First-principles data

Na2BiSb in P4/mmm by r2SCAN+rVV10 → density 5.90 g/cm³, energy above competing phases 12 meV/atom, cohesive energy 2.30 eV/atom, states at Fermi level 0.38 per eV per atom